formula & space group & system & theory & strength per volume of all the infrared lines between 50 and 130 cm⁻¹ in HSE06 [km/mol per Å³] & highest vibration at Γ, without the longitudinal shift, in HSE06 [cm⁻¹] \\
\hline
Ga3O3N & R-3m & window: 50 130 & DFT-HSE06 & 0.00 & 796 \\